First-principles data

## C22H34Co2N2O20 (P-1)
r2SCAN+rVV10 results
elastic constant (C44): 15.0 GPa
elastic constant (C55): 6.8 GPa
elastic constant (C66): 10.4 GPa
elastic constant (C14): -4.5 GPa
elastic constant (C15): 1.5 GPa
elastic constant (C16): 2.2 GPa

## BaMg2Bi2 (P-3m1)
r2SCAN+rVV10 results
electrons per atom (filled shells, Ba 5p): 6.0
band centre from the valence band top (filled shells, Ba 5p): -13.69 eV
electrons per atom (filled shells, Bi 6s): 1.8
band centre from the valence band top (filled shells, Bi 6s): -10.29 eV
electrons per atom (filled shells, Bi 6p): 4.9
band centre from the valence band top (filled shells, Bi 6p): -1.76 eV

## BrCu$_{6}$LuO$_{8}$ (Fm$\bar{3}$m)
HSE06 results
sizes of the largest moments within atomic spheres (Cu): 0.72 μB

## Co$_{3}$Al intermetallic (Fm$\bar{3}$m)
r2SCAN results
permittivity at 633 nm (ε1): -18
permittivity at 633 nm (ε2): 14

## TaPt6In (P4/mmm)
r2SCAN results
resistivity times mean free path along worst axis: 69.9 ×10⁻¹⁶ Ω m²

## Mg30MnSnO32 (P4/mmm)
r2SCAN+U results
volume: 9.7 Å³ per atom

## orthorhombic Ca2US4 (Pbam)
HSE06 results
calculated least direct gap: 2.56 eV

## HfRhIrSn intermetallic (I$\bar{4}$m2)
r2SCAN results
electrons per atom (filled shells, Hf 5d): 3.0
band centre from the Fermi level (filled shells, Hf 5d): -3.69 eV
electrons per atom (filled shells, Rh 4d): 8.4
band centre from the Fermi level (filled shells, Rh 4d): -3.23 eV
electrons per atom (filled shells, Ir 5d): 8.1
band centre from the Fermi level (filled shells, Ir 5d): -3.50 eV

## PbEuTe$_{2}$ (lead europium telluride) (P4/mmm)
r2SCAN+rVV10 shifted to the HSE06 gap results
refractive index at long wavelengths: 3.39
electronic permittivity: 11.5
refractive index at 589 nm: 3.27
birefringence at long wavelengths: 0.091
birefringence at 589 nm: 0.313
onset of direct absorption at 1 per μm: 1.53 eV

## Ni2PtSi (P4/mmm)
r2SCAN results
mean Bader basin volume (Ni): 10.1 Å³
mean Bader basin volume (Pt): 16.9 Å³
mean Bader basin volume (Si): 10.3 Å³

## AgAuZn$_{4}$ intermetallic (C2/m)
r2SCAN results
formation energy: -0.10 eV per atom

## BaCu$_{4}$P$_{2}$ (barium copper phosphide) (Cmmm)
r2SCAN results
shear modulus: 32.8 GPa
Young's modulus: 85.9 GPa
Poisson ratio: 0.31
density: 6.21 g/cm³
hydrostatic bulk modulus: 75.8 GPa
universal anisotropy index: 1.4

## CaIn$_{15}$Sn$_{4}$ intermetallic (P4/mmm)
r2SCAN results
bulk modulus: 40 GPa

## Cu8SiSe6 (Pmn21)
r2SCAN results
mean Bader basin volume (Cu): 13.9 Å³
mean Bader basin volume (Si): 7.4 Å³
mean Bader basin volume (Se): 24.5 Å³

## Y$_{3}$Au$_{2}$In$_{9}$ intermetallic (Immm)
r2SCAN results
states at Fermi level with spin-orbit coupling: 0.30 per eV per atom

## Mn$_{4}$Co$_{3}$Ni intermetallic (I4/mmm)
r2SCAN results
mean Bader charge (Mn): 0.51 e
mean Bader charge (Co): -0.47 e
mean Bader charge (Ni): -0.60 e